First-principles data

Within PET-OMat-S (machine-learned potential), hexagonal FeCoZn (P6₃/mmc) is found to have a bulk modulus of 155 GPa.
Within hybrid DFT (HSE06), tetragonal TiPt₆Sn (P4/mmm) is found to have a bulk modulus of 240 GPa.
tetragonal Pt₄PdNi₅ (P4/mmm) was studied in DFT (LDA), where its bulk modulus equals 253 GPa.
Within PET-OMAD-S (machine-learned potential), MgCd2Hg2Se5 (I-4m2) is found to have a bulk modulus of 49 GPa.
hexagonal MgZnGa (P6₃/mmc) was studied in hybrid DFT (HSE06), where its bulk modulus equals 57 GPa.
Ca2ScFe3O8 (Cm) was studied in MACE-MPA-0 (machine-learned potential), where its bulk modulus equals 148 GPa.
Within MACE-MPA-0 (machine-learned potential), HgPb3Se2Te2 (Cmmm) is found to have a bulk modulus of 37 GPa.
Within DFT (LDA), tetragonal Fe₂PtMnNi₄ (P4/mmm) is found to have a bulk modulus of 211 GPa.
orthorhombic BaNiPb₂ (Cmcm) was studied in DFT (r2SCAN), where its bulk modulus equals 50 GPa.
monoclinic ordered MnSi₀.₅Ge₀.₅ (P2₁) was studied in DFT (r2SCAN), where its bulk modulus equals 139 GPa.
Within SevenNet-0 (machine-learned potential), cubic LiYRhSb (F4̄3m) is found to have a bulk modulus of 111 GPa.
rhombohedral Cd₆Cu (R3̄) was studied in SevenNet-l3i5 (machine-learned potential), where its bulk modulus equals 48 GPa.
Within DFT (r2SCAN), orthorhombic Ti₆CrCo₅ (Cmmm) is found to have a bulk modulus of 161 GPa.
Within rVV10, TiReS3Se (R3m) is found to have a bulk modulus of 52 GPa.
MoIr3Al2 (P4/mmm) was studied in DFT (PBEsol), where its bulk modulus equals 275 GPa.
Within SevenNet-l3i5 (machine-learned potential), Y2Mn3CoSi4 (P-4m2) is found to have a bulk modulus of 131 GPa.
Cd3Hg2Zn3S8 (P3m1) was studied in PET-MAD-S 1.6+D3(BJ) (machine-learned potential), where its bulk modulus equals 65 GPa.
Within MACE-MPA-0+D3(BJ) (machine-learned potential), trigonal SrZrP₂O₈ (P3̄m1) is found to have a bulk modulus of 69 GPa.
CuSnCl3 (Pm) was studied in DFT (PBEsol), where its bulk modulus equals 14 GPa.
Within SevenNet-0 (machine-learned potential), tetragonal Mn₃Ni₂ (P4/mmm) is found to have a bulk modulus of 168 GPa.
CdHfN2 (I41/amd) was studied in WC, where its bulk modulus equals 192 GPa.
Within MACE-MPA-0 (machine-learned potential), monoclinic Ti₂NbVO₈ (P2/m) is found to have a bulk modulus of 158 GPa.
Within PET-OMat-S (machine-learned potential), tetragonal CuGa₄AlTe₈ (P4̄2m) is found to have a bulk modulus of 29 GPa.
Within DFT (PBEsol), Au6InAl (P4/mmm) is found to have a bulk modulus of 150 GPa.